We ran spin-polarised G0W0 from HSE06 (with r2SCAN+U's spin-orbit coupling added) on MnS4Zn3 (P3m1, No. 156) (start: HSE06) and found that its band gap by G0W0 from HSE06 with spin-orbit coupling is 3.93 eV, its splitting of the conduction edge between the spins by G0W0 from HSE06 with spin-orbit coupling is 0.00 eV and its margin from the conduction edge up to the lowest empty d level by G0W0 from HSE06 with spin-orbit coupling is 0.59 eV.